{"formula": "Pd(001) on Sr-ended SrHfO3(010) (orthorhombic perovskite structure)", "xc": "r²SCAN+rVV10", "film–substrate separation [Å]": 2.31}